DFT results

Crystal & Space group & Case & Theory & Remark & Result \\
\hline
CaCu2O3 (calcium copper oxide) & Pmmn & +1% biaxial strain in the (001) plane & PBEsol & - & calculated Eg 0.00 eV \\
MgHf4N5 (magnesium hafnium nitride) & I4/m & - & MS0 & doubtful: it includes the strain energy of another functional's geometry & formation energy per atom -1.72 eV/atom \\
Ti4Ru6Bi2SbAs & Cm & - & HSE06 & - & calculated Eg 0.86 eV \\
intermetallic ZnTaNi2 & P4/mmm & - & r2SCAN & - & average DOS within approximately ±0.2 eV of the Fermi level 0.580 states/eV per atom; mean Fermi speed 4.315 10⁵ m/s; Hill shear modulus 72.99 GPa; Hill-averaged Young's modulus 194.3 GPa; C11 265.2 GPa; C12 154.0 GPa \\
zeta-Ta4C3 & R-3m & - & PBEsol & - & bulk elastic modulus 304 GPa \\
TiVNiSi3 & Amm2 & - & PBEsol & - & calculated Eg 0.00 eV \\
CuInSn2O6 (copper indium tin oxide) & R3 & -4.5% uniaxial strain along [0001], other dimensions held & PBEsol & - & calculated Eg 0.00 eV \\
intermetallic La2CuSn6 & Amm2 & +2% biaxial strain in the (001) plane & r2SCAN & - & longest Cu bond length in the first coordination shell 2.648 Å; lattice strain perpendicular to the (001) planes -1.051 % \\
xenon (Xe) & Im-3m & at 4 GPa & r2SCAN+D3(BJ) & - & H − H_fcc 26.67 meV per atom \\
TiIrSi (titanium iridium silicide) & Pnma & +0.5% uniaxial strain along [001] & r2SCAN & - & lattice parameter a 6.256 Å; b lattice parameter 3.847 Å; cell length c 7.244 Å; D_calc 10.22 g/cc; average nearest-neighbor distance 2.489 Å; shortest Ti nearest-neighbour distance 2.695 Å \\
Zr3CoPd2Ge3 (zirconium cobalt palladium germanide) & Amm2 & - & MACE-MPA-0 (machine-learned potential) & - & V/N 16.7 Å3/atom \\
Na4HgP2 (sodium mercury phosphide) & R-3m & +1.5% uniaxial strain along [0001] & PBEsol & - & direction-averaged hole mass mh (harmonic mean) 0.730 m₀; elastic strain energy 0.947 meV per atom; longitudinal stress in uniaxial tension (+) or compression (−) 0.906 GPa \\